{"formula": "saddle point for N diffusing into ferromagnetic Ni(111)", "case": "2.1 N atoms/nm², between its most stable site on the surface and that up to 2.15 Å deep", "xc": "rev-vdW-DF2", "height of N above the clean surface's top atoms [Å]": -0.23, "distance from N to the nearest Ni [Å]": 1.72, "Bader charge of N [e]": -0.91, "change in the slab's magnetic moment [μB]": -2.1}
{"formula": "subsurface N interstitial at the Al-terminated Al3Ti(110) surface", "case": "the most weakly bound atom of an adsorbed layer of 10.0 N atoms/nm² (7 per cell), with the others left on the surface, most stable site up to 2.15 Å deep", "xc": "rev-vdW-DF2", "remark": "the layer reconstructs the surface, and other reconstructions may be lower; a whole plane shifted sideways, so it may depend on the slab's size; metastable, as a structure with a displaced host atom lies lower", "height of N above the clean surface's top atoms [Å]": -0.60, "distance from N to the nearest Al [Å]": 1.87, "distance from N to the nearest Ti [Å]": 1.92, "distance from N to the nearest other N of the layer [Å]": 2.73, "Bader charge of N [e]": -2.11}
{"formula": "subsurface N interstitial at the Si-terminated NbSi2(10-12) surface", "case": "the most weakly bound atom of an adsorbed layer of 9.8 N atoms/nm² (10 per cell), with the others left on the surface, most stable site up to 2.15 Å deep", "xc": "rev-vdW-DF2", "remark": "the layer reconstructs the surface, and other reconstructions may be lower", "height of N above the clean surface's top atoms [Å]": -1.03, "distance from N to the nearest Si [Å]": 1.76, "distance from N to the nearest Nb [Å]": 2.09, "distance from N to the nearest other N of the layer [Å]": 2.51, "Bader charge of N [e]": -1.96}
{"formula": "subsurface N interstitial in Si/Ti-terminated C54-TiSi2(131)", "case": "axes a < b < c, 1.4 N atoms/nm², most stable site 2.15 to 4.3 Å deep", "xc": "rev-vdW-DF2", "height of N above the clean surface's top atoms [Å]": -3.22, "distance from N to the nearest Si [Å]": 1.74, "distance from N to the nearest Ti [Å]": 1.90, "Bader charge of N [e]": -2.07}